Computed values

ordered AlSb0.25P0.75 (space group P-43m) | HSE06@PBE | theoretical band gap: 1.2 eV
CaZn2P2 (space group P-3m1), [0001] axis strained uniaxially by -3% | GGA-PBEsol | electron effective mass: 0.32 m_e
β-LiPb (space group Pm-3m) | GGA-PBE | elastic constant C44: 14.50 GPa | Poisson's ratio (Hill average): 0.326 | longitudinal speed of sound in a polycrystal: 2.503 km/s | transverse speed of sound in a polycrystal: 1.272 km/s | elastic Debye temperature: 149.7 K
Al4P3As (space group R3m) | DFT-LDA | volume: 21 Å³/atom
Cd2STe (space group R-3m) | r²SCAN | volume: 24 Å³/atom
L12 Pt3In (space group Pm-3m), -1% biaxial strain parallel to (001) | GGA-PBEsol | resistivity from phonons at 300 K (in the basal plane): 18.96 μΩ cm | resistivity from phonons at 300 K (along c): 20.53 μΩ cm | electron-phonon coupling constant λ: 0.388 | electrons' mean free path at 300 K: 5.843 nm
KTaO3 (space group Pm-3m), -3.6% biaxial strain in the (001) plane | r²SCAN | electron effective mass: 0.40 m_e [expt.: unstrained KTaO3 (perovskite, Pm-3m): electron mass = 0.69 m_e]
TiAl3-type TaGa3 | GGA-PBE (remark: doubtful) | mean Fermi velocity: 3.756 10⁵ m/s
ordered MgTe0.5Se0.5 (space group Cm) | vdW-DF-C09 (remark: doubtful: it includes the strain energy of another functional's geometry) | formation energy: -1.0 eV/atom
CuAu-ordered InGaP2 (space group P-4m2) | PBE0@PBE | theoretical band gap: 2.4 eV [expt.: InGaP2 (phase not stated): band gap = 1.83 eV (p-type layer in tandem cell)]
TaZr2TiN4 (space group P4/mmm) | PET-OMat-S (machine-learned potential) | lowest optical phonon at the zone centre (negative if imaginary): 88.95 cm⁻¹
AlB2-type zirconium diboride (space group P6/mmm), (11-20) biaxial strain, ε_∥ = -2.4%, ε_⊥ = 0 | r²SCAN | resistivity at 300 K: 4 μΩ cm [expt.: unstrained ZrB2 (P6/mmm): resistivity = 9.2 μΩ cm (298 K)]